When WLaB4 [P6/mmm, hexagonal] is calculated with r2SCAN meta-GGA, the formation energy per atom is -0.34 eV/atom. We ran r2SCAN+rVV10 on Be2ZnSe3 [I-4m2, tetragonal] and found that its formation energy per atom is -0.88 eV/atom.